Calculated properties

HfTiGe2Si2 [C2], +2.4% biaxial strain in the (001) plane by WC → mean density of states in a window of roughly ±0.2 eV centred on E_F 0.344 states/eV per atom
TaNbVN3 [P3m1], +1.5% uniaxial deformation along [0001] by revPBE (remark: doubtful) → mean density of states in a window of roughly ±0.2 eV centred on E_F 0.102 states/eV per atom
ZnNiSb2 [P-3m1] by DFT (LDA) → mean density of states in a window of roughly ±0.2 eV centred on E_F 0.412 states/eV per atom, mean Fermi velocity ⟨v_F⟩ 5.856 10⁵ m/s
NbMoN2 [P-3m1], -2% (0001) biaxial strain by DFT-PBEsol → mean density of states in a window of roughly ±0.2 eV centred on E_F 0.374 states/eV per atom, mean Fermi velocity ⟨v_F⟩ 6.315 10⁵ m/s, E(ε) − E(0) 19.46 meV per atom, mean in-plane stress σ_∥ (positive = tensile) -15.51 GPa
LaYTi2O6 [P-3m1] by DFT (r2SCAN) (remark: doubtful) → mean density of states in a window of roughly ±0.2 eV centred on E_F 0.395 states/eV per atom, spin polarization near E_F 38.52 %
PdCu5 [C2/m] by DFT-PBE → mean density of states in a window of roughly ±0.2 eV centred on E_F 0.307 states/eV per atom
VTiCN [R3m], -1% uniaxial deformation along [0001] by DFT-PBE → mean density of states in a window of roughly ±0.2 eV centred on E_F 0.404 states/eV per atom, mean Fermi velocity ⟨v_F⟩ 4.521 10⁵ m/s
B1 YS by DFT-PBEsol → mean density of states in a window of roughly ±0.2 eV centred on E_F 0.442 states/eV per atom, mean Fermi velocity ⟨v_F⟩ 8.956 10⁵ m/s, melting temperature 2544 K; vs measured: melting point = 2040 °C